Within GGA-PBEsol, Zn₄Cs₄AsP₃ (Imm2, orthorhombic) is found to have an average volume per atom of 28.0 A^3/atom. CsK₂I₂Br (Immm, orthorhombic) was studied in HSE, where its theoretical energy band gap equals 4.80 eV. KNaLiAs (R3m) was studied in MACE-MPA-0 (machine-learned potential), where its minimum optical phonon frequency ω_min at the Γ point (imaginary modes negative) equals 80.23 cm⁻¹. Within r2SCAN+rVV10, the cobalt hafnium niobium silicide Co₄HfNbSi₄ (Cmmm, orthorhombic) is found to have a DOS within ~0.4 eV of EF of 0.472 states/eV per atom.